DFT results

Ni2Al3 (P-3m1, #164), Mn diffusing by the vacancy mechanism, on the Ni sublattice, in a pair with one Ni vacancy / RPBE on r2SCAN geometries (remark: not checked against measurements; the whole cell distorts, so it may depend on the cell's size; activation energies built on it missed their lab check) / in-plane migration barrier, (001) plane: 2.27 eV / upper bound on the 3D migration barrier: 2.47 eV / energy of the highest solute–vacancy exchange transition state above the lowest-energy solute–vacancy pair: 1.59 eV
WC (tungsten monocarbide) (P-6m2, #187), vanadium diffusing interstitially / optB86b-vdW on r2SCAN geometries (remark: not checked against measurements) / in-plane migration barrier, (001) plane: 2.19 eV / barrier to long-range 3D migration: 3.16 eV / dissolution energy of V at the rate-limiting saddle point (reference: bulk vanadium): 10.40 eV
diffusion of the pair of substitutional C and a vacancy on Si sites along the Σ5 (310)[001] symmetric tilt grain boundary in fluorite CoSi2 / r2SCAN (remark: not checked against measurements; a path might leave an antisite behind; not relaxed in its magnetic state; a lower path may exist) / energy barrier to migration along [001]: 2.25 eV / lowest-direction migration energy relative to bulk: 0.72 eV / migration barrier in the easiest direction minus the bulk's, plus the segregation energy: -2.20 eV
V2AlC (vanadium aluminium carbide) (P63/mmc, #194), Cr diffusing interstitially / r2SCAN (remark: not checked against measurements) / in-plane migration barrier, (001) plane: 0.48 eV / upper bound on the 3D migration barrier: 4.59 eV / dissolution energy of Cr at the rate-limiting saddle point (reference: bulk chromium): 4.69 eV
Al8Mo3 (C2/m, #12), Mo interstitial, unit cell angle β = 101° / RPBE (remark: the same calculation in r2SCAN missed its lab check on diffusion in compounds; its lowest form is Mo on Al's site plus Al interstitial; a lower path may exist) / a-axis diffusion barrier: 0.85 eV / sum of defect formation energy and migration barrier along a, stoichiometric crystal at 300 °C: 5.84 eV / E_sp − E_unrec (∥ a), saddle point minus unreconstructed defect: 0.59 eV / E_m along b: 0.76 eV / E_f + E_m for diffusion along [010], stoichiometric crystal at 300 °C: 5.75 eV / saddle-point energy relative to the unreconstructed defect, along b: 0.51 eV
diffusion of the pair of substitutional As and a vacancy on Si sites along the coincidence interface of tetragonal WSi2(110) with Ti-terminated TiN(111), 4:9 coincidence cell, rotation angle 0.2°, TiN strained by 1.2% and 0.4% / RPBE (remark: the same calculation in r2SCAN missed its lab check; an idealized interface) / energy barrier to migration along [-111]: 2.23 eV / migration energy barrier for the in-plane direction perpendicular to [-111]: 2.23 eV / lowest-direction migration energy relative to bulk: 1.31 eV / migration barrier in the easiest direction minus the bulk's, plus the segregation energy: 0.43 eV
Au (gold) (Fm-3m, #225), Al diffusing by the vacancy mechanism, on the Au sublattice, in a pair with one Au vacancy / RPBE on r2SCAN geometries (remark: not checked against measurements) / barrier to long-range 3D migration: 0.34 eV / energy of the highest solute–vacancy exchange transition state above the lowest-energy solute–vacancy pair: 0.34 eV / solute–vacancy binding enthalpy at 0 K (positive when the pair is bound): 0.05 eV
ZrC (zirconium(IV) carbide) (Fm-3m, #225), Sn diffusing interstitially / PBEsol on r2SCAN geometries (remark: not checked against measurements) / barrier to long-range 3D migration: 4.05 eV / dissolution energy of Sn at the rate-limiting saddle point (reference: bulk tin): 12.19 eV / E_int − E_min, with E_int for the true interstitial and E_min for the lowest-energy form, on a host site: 2.57 eV / migration barrier for purely interstitial diffusion, without occupying a host lattice site: 1.48 eV
Ni2Si (Pnma), Ir migration by the interstitial mechanism, axes b < a < c / RPBE on r2SCAN geometries (remark: not checked against measurements; the whole cell distorts, so it may depend on the cell's size) / activation energy for migration in the [010] direction: 1.61 eV / barrier to long-range 3D migration: 1.68 eV / dissolution energy of Ir at the rate-limiting saddle point (reference: bulk iridium): 4.25 eV
TaC (tantalum(IV) carbide) (Fm-3m, #225), Fe diffusing by the vacancy mechanism, on the C sublattice, in a pair with one C vacancy / optB86b-vdW on r2SCAN geometries (remark: not checked against measurements; activation energies built on it missed their lab check) / barrier to long-range 3D migration: 2.36 eV / energy of the highest solute–vacancy exchange transition state above the lowest-energy solute–vacancy pair: 1.52 eV
cubic scandium(III) oxide (Ia-3, #206), diffusion of O-site F via O vacancies, path: the lowest for long-range travel, charge +1 / HSE06 (remark: not checked against measurements) / migration energy ΔE_m: 2.27 eV
diffusion of the interstitial N along the coincidence interface of RuAl(110) with Ta-terminated WC-type TaN(0001), matched at 6:10 surface cells, rotated by 24.7°, TaN strained by 1.6% and -0.5% / RPBE (remark: the same calculation in r2SCAN missed its lab check; an idealized interface) / energy barrier to migration along [001]: 1.70 eV / energy barrier to migration along [1-10]: 1.70 eV / lowest-direction migration energy relative to bulk: 0.06 eV / migration barrier in the easiest direction minus the bulk's, plus the segregation energy: -1.46 eV
diffusion of the pair of substitutional Mg and a vacancy on Si sites in bulk C11b WSi2 / r2SCAN (remark: not checked against measurements) / activation barrier for migration: 0.85 eV
MgO (magnesium monoxide), Cr diffusing interstitially, path: the lowest for long-range travel, charge +1 / HSE06 (remark: not checked against measurements) / migration energy ΔE_m: 0.37 eV / volume of migration, defined as +∂E_m/∂p: 0.6 Å3
MoN (Pnma), Re migration by the vacancy mechanism, on Mo's site, paired with a vacancy of Mo, axes b < c < a / optB86b-vdW on r2SCAN geometries (remark: not checked against measurements; the perfect host can distort, which makes this less sure; activation energies built on it missed their lab check) / activation energy for migration in the [100] direction: 3.01 eV / upper bound on the 3D migration barrier: 3.23 eV / energy of the highest solute–vacancy exchange transition state above the lowest-energy solute–vacancy pair: 2.39 eV
Mo3Si (trimolybdenum silicide) (Pm-3n, #223), Cu diffusing interstitially / RPBE on r2SCAN geometries (remark: not checked against measurements) / barrier to long-range 3D migration: 0.24 eV / dissolution energy of Cu at the rate-limiting saddle point (reference: bulk copper): 6.01 eV
HfN (hafnium(III) nitride) (Fm-3m, #225), K diffusing by the vacancy mechanism, on the Hf sublattice, in a pair with one Hf vacancy / RPBE on r2SCAN geometries (remark: not checked against measurements; activation energies built on it missed their lab check) / barrier to long-range 3D migration: 4.20 eV / energy of the highest solute–vacancy exchange transition state above the lowest-energy solute–vacancy pair: 2.59 eV
RuTi (Pm-3m), Nb migration by the vacancy mechanism, on Ti's site, paired with a vacancy of Ti / PBEsol on r2SCAN geometries (remark: not checked against measurements; activation energies built on it missed their lab check) / barrier to long-range 3D migration: 3.06 eV / energy of the highest solute–vacancy exchange transition state above the lowest-energy solute–vacancy pair: 3.06 eV
AuAl (P21/m, #11), Al interstitial, unit cell angle β = 92° / PBEsol (remark: the same calculation in r2SCAN missed its lab check on diffusion in compounds; a lower path may exist; the path runs obliquely to this direction) / migration energy across (001): 0.83 eV / total diffusion activation energy, E_form + E_mig, across (001) in the stoichiometric crystal at 300 °C: 2.80 eV
Ti2AlC (P63/mmc, #194), Ir diffusing by the vacancy mechanism, on the Al sublattice, in a pair with one Al vacancy / optB86b-vdW on r2SCAN geometries (remark: not checked against measurements; activation energies built on it missed their lab check) / in-plane migration barrier, (001) plane: 0.89 eV / energy of the highest solute–vacancy exchange transition state above the lowest-energy solute–vacancy pair: 0.41 eV
Ta4N5 (I4/m, #87), Au diffusing interstitially / r2SCAN (remark: not checked against measurements; a lower, disordered structure isn't counted) / activation energy for migration in the [001] direction: 4.09 eV / upper bound on the 3D migration barrier: 4.43 eV / dissolution energy of Au at the rate-limiting saddle point (reference: bulk gold): 10.24 eV
alpha-beryllium monoxide, diffusion of Be-site Ni via Be vacancies, path: the lowest for long-range travel within one plane, charge -2 / PBEsol (remark: not checked against measurements) / migration energy ΔE_m: 1.64 eV
diffusion of the pair of substitutional Zr and a vacancy on Al sites along the Σ5 (310)[001] symmetric tilt grain boundary in CsCl-type IrAl / PBEsol (remark: not checked against measurements; a path might leave an antisite behind) / energy barrier to migration along [1-30]: 5.78 eV / lowest-direction migration energy relative to bulk: 0.02 eV / migration barrier in the easiest direction minus the bulk's, plus the segregation energy: -2.08 eV
ScAl (Pm-3m, #221), Be diffusing by the vacancy mechanism, on the Al sublattice, in a pair with one Al vacancy / RPBE on r2SCAN geometries (remark: not checked against measurements; the whole cell distorts, so it may depend on the cell's size; an upper bound; activation energies built on it missed their lab check) / barrier to long-range 3D migration: 2.42 eV / energy of the highest solute–vacancy exchange transition state above the lowest-energy solute–vacancy pair: 2.26 eV
MoSi2 (moly disilicide) (I4/mmm, #139), Cr diffusing interstitially / PBEsol on r2SCAN geometries (remark: not checked against measurements) / in-plane migration barrier, (001) plane: 1.11 eV / barrier to long-range 3D migration: 1.46 eV
NbB2 (niobium diboride) (P6/mmm, #191), La diffusing by the vacancy mechanism, on the Nb sublattice, in a pair with one Nb vacancy / r2SCAN (remark: not checked against measurements; the ideal crystal is unstable in this method; activation energies built on it missed their lab check) / in-plane migration barrier, (001) plane: 5.66 eV / upper bound on the 3D migration barrier: 9.18 eV / energy of the highest solute–vacancy exchange transition state above the lowest-energy solute–vacancy pair: 3.48 eV
TaN (tantalum(III) nitride) (P-62m, #189), La diffusing by the vacancy mechanism, on the Ta sublattice, in a pair with one Ta vacancy / RPBE on r2SCAN geometries (remark: not checked against measurements; a structure wasn't relaxed in its final electronic state; activation energies built on it missed their lab check) / activation energy for migration in the [001] direction: 4.68 eV / upper bound on the 3D migration barrier: 4.81 eV / energy of the highest solute–vacancy exchange transition state above the lowest-energy solute–vacancy pair: 4.43 eV
the Pt vacancy on Si-terminated I4/mmm Pt2Si(110), ideal cut, lowest-energy termination / RPBE (remark: the same calculation in r2SCAN missed its lab check on pure metals' adatoms) / migration energy barrier in the [-110] direction: 0.78 eV / ΔE_f + ΔE_m for diffusive transport along [-110], stoichiometric crystal at 300 °C: 1.26 eV
W (wolfram) (Pm-3n, #223), Ir diffusing interstitially / PBEsol on r2SCAN geometries (remark: not checked against measurements; activation energies built on it missed their lab check) / barrier to long-range 3D migration: 0.47 eV
Ni3Si (Pm-3m), Ru migration by the vacancy mechanism, on Ni's site, paired with a vacancy of Ni / RPBE on r2SCAN geometries (remark: not checked against measurements; an upper bound; activation energies built on it missed their lab check) / barrier to long-range 3D migration: 1.07 eV / energy of the highest solute–vacancy exchange transition state above the lowest-energy solute–vacancy pair: 1.03 eV
TiC (titanium(IV) carbide) (Fm-3m, #225), Cr diffusing interstitially / PBEsol on r2SCAN geometries (remark: not checked against measurements) / barrier to long-range 3D migration: 0.58 eV / dissolution energy of Cr at the rate-limiting saddle point (reference: bulk chromium): 7.31 eV
diffusion of the interstitial C along the coincidence interface of RuAl(110) with N-terminated TiN(111), 13:21 coincidence cell, rotation angle 11.3°, TiN strained by 1.7% and -1.2% / r2SCAN (remark: this method missed its lab check; an idealized interface) / energy barrier to migration along [001]: 1.85 eV / energy barrier to migration along [1-10]: 1.85 eV / lowest-direction migration energy relative to bulk: 0.13 eV / migration barrier in the easiest direction minus the bulk's, plus the segregation energy: -0.14 eV